DFT results

At the DD-RSH-CAM level, a substitutional Br impurity at the N site (Br_N) in silicon carbodiimide nitride in Aea2 (substitutional site 8b, coordination number 1 with C ligands, mean bond length at the site 1.21 Å) (remark: a further charge may be stable) shows a highest stable charge state of 2 e and a lower end of the stable charge-state range of 0.00 e.
According to HSE06, a substitutional Be impurity at the Mo site (Be_Mo) in 2H-molybdenum diselenide has a highest stable charge state of 0.00 e and a lower end of the stable charge-state range of -2 e.
At the r²SCAN+rVV10 with HSE06 band edges level, interstitial H in orthorhombic Sb2Se3 in Pnma (remark: a lower state may be missing) shows a highest stable charge state of 1 e and a lower end of the stable charge-state range of -1 e.
At the r²SCAN with HSE06 band edges level, a substitutional Pb impurity at the Ga site (Pb_Ga) in ordered Ga0.875Al0.125As in F-43m (alloy with ordered site occupancy, 4a crystallographic site with 4 adjacent arsenic atoms, 2.46 Å away on average) (remark: this method missed its lab check) shows a highest stable charge state of 1 e and a lower end of the stable charge-state range of 0.00 e.
According to HSE06, a substitutional Br impurity at the S site (Br_S) in ordered GeSe0.25S0.75 in P-1 (atomically ordered alloy, substitution at the 2i Wyckoff site, 3 neighbouring Ge atoms, average site–Ge distance 2.44 Å) (remark: this method missed its lab check) has a highest stable charge state of 1 e and a lower end of the stable charge-state range of -1 e.
According to r²SCAN with HSE06 band edges, a substitutional Y impurity at the Mg site (Y_Mg) in ordered Mg0.5Zn0.5O in Pmc21 (chemically ordered alloy) (remark: a further charge may be stable; this method missed its lab check) has a highest stable charge state of 1 e and a lower end of the stable charge-state range of 0.00 e.
At the HSE06 level, Br on Se's site in rhombohedral Bi2Se3 in R-3m (on the 6c site with 3 Bi neighbours at a mean 2.85 Å) (remark: a further charge may be stable; this method missed its lab check) shows a highest stable charge state of 1 e and a lower end of the stable charge-state range of 0.00 e.
At the HSE06 level, a substitutional Li impurity at the La site (Li_La) in rhombohedral lanthanum aluminate (remark: a further charge may be stable) shows a highest stable charge state of 0.00 e and a lower end of the stable charge-state range of -2 e.
According to DD-RSH-CAM, a substitutional N impurity at the Se site (N_Se) in ordered Mg0.25Zn0.75Se in P-43m (chemically ordered alloy) (remark: a charge may not be stable; a lower state may be missing; a further charge may be stable; this method missed its lab check) has a highest stable charge state of 2 e.
According to HSE06, a substitutional Nb impurity at the Zn site (Nb_Zn) in ordered ZnSe0.25S0.75 in P-43m (chemically ordered alloy) (remark: a charge may not be stable) has a highest stable charge state of 3 e.
At the r²SCAN with HSE06 band edges level, interstitial Ta in GaAl3P4 in P-43m (an ordered alloy) (remark: a lower state may be missing; a charge may not be stable) shows a highest stable charge state of 3 e and a lower end of the stable charge-state range of -1 e.
According to HSE06, a substitutional Zn impurity at the Sb site (Zn_Sb) in BiSbTe3 in P2/m (chemically ordered alloy) (remark: this method missed its lab check) has a highest stable charge state of 0.00 e and a lower end of the stable charge-state range of -1 e.
At the DD-RSH-CAM level, a substitutional Cd impurity at the Ge site (Cd_Ge) in cristobalite-like germanium diselenide in I-42d (remark: a further charge may be stable) shows a highest stable charge state of 0.00 e and a lower end of the stable charge-state range of -2 e.
According to r²SCAN+rVV10 with HSE06 band edges, interstitial K in rhombohedral Bi2Te3 in R-3m (remark: a lower state may be missing; this method missed its lab check) has a highest stable charge state of 1 e and a lower end of the stable charge-state range of 0.00 e.
At the r²SCAN with HSE06 band edges level, a substitutional Ca impurity at the Ta site (Ca_Ta) in LiNbO3-type lithium tantalate (remark: a further charge may be stable) shows a highest stable charge state of 1 e and a lower end of the stable charge-state range of -3 e.
According to HSE06, a substitutional Ru impurity at the Si site (Ru_Si) in hafnon (hafnium silicate) (remark: a further charge may be stable) has a highest stable charge state of 2 e and a lower end of the stable charge-state range of -4 e.